DFT results

Task: estimate the hybrid DFT (HSE06) result for delta-Ni2Al3.
Answer: bulk modulus 143 GPa

Task: estimate the PET-OMat-S (machine-learned potential) result for TiPt5P [P4/mmm] (+1% biaxial strain in the (001) plane).
Answer: strain energy per atom 2.841 meV atom⁻¹ and average in-plane stress (tensile positive) 2.881 GPa